First-principles data

MnAu2I4 (space group I-42m) was studied in r2SCAN+U+rVV10, where its separation of the two highest valence bands in the VBM spin channel equals 0.00 eV.